## MoSi [P4/nmm]
DFT (PBEsol) results
N(E) within ~0.2 eV of E_F: 0.354 states/eV per atom
Fermi velocity averaged over the Fermi surface: 4.349 10⁵ m/s
ħω_p (directional average): 3.756 eV
Drude ħω_p (ab-plane component): 3.881 eV
Drude plasma frequency for light polarized along c: 3.495 eV
ρ × λ (directional average): 17.98 10⁻¹⁶ Ω m²

## Y2NiIn [P4/mmm]
DFT-LDA results
N(E) within ~0.2 eV of E_F: 0.681 states/eV per atom

## Cu2TiP2 [P-3m1], lattice parameters set to Cu2HfP2 values
PBEsol+DMFT results
maximum long-time d-shell magnetic moment in the paramagnetic phase: 0.121 μB
maximum short-time (τ = 0) d-shell moment: 1.581 μB
quasi-particle mass in units of the bare band mass: 1.154

## ordered Hf0.5Zr0.5TaSi [Cm]
vdW-DF-cx results
N(E) within ~0.2 eV of E_F: 0.542 states/eV per atom